Computed values

| Crystal | Symmetry | Case | Method | Calculated energy gap [eV] |
|---|---|---|---|---|
| barium monotelluride | R-3m | start: r²SCAN | GW (G₀W₀@r2SCAN) | 2.75 |
| silver mercury tin telluride (Ag2HgSnTe4) | P3m1 | - | r2SCAN+rVV10 | 0.00 |